[DFT (PBEsol)] HfMoO₅ (hafnium molybdenum oxide) (Pmc2₁): G_VRH = 12.95 GPa, E_Hill = 32.74 GPa, highest zone-center phonon frequency of the computed cell = 999.3 cm^-1, isotropic Poisson ratio (VRH) = 0.264, polycrystalline P-wave velocity = 2.892 km s⁻¹, isotropic aggregate VS = 1.638 km s⁻¹
[DFT (PBE)] Ba2SrZr2SnO9 (Cmmm): G_VRH = 87.25 GPa, E_Hill = 218.5 GPa, highest zone-center phonon frequency of the computed cell = 740.0 cm^-1, isotropic Poisson ratio (VRH) = 0.252, polycrystalline P-wave velocity = 6.579 km s⁻¹, isotropic aggregate VS = 3.788 km s⁻¹
[MACE-MPA-0 (machine-learned potential)] PtNi6 (C2/m): G_VRH = 89.75 GPa, E_Hill = 236.6 GPa
[SevenNet-0 (machine-learned potential)] TaSiC₂ (P3m1): G_VRH = 71.22 GPa, E_Hill = 191.6 GPa, second-order elastic constant C11 = 317.3 GPa, second-order elastic constant C12 = 153.3 GPa, second-order elastic constant C13 = 141.9 GPa, second-order elastic constant C33 = 347.4 GPa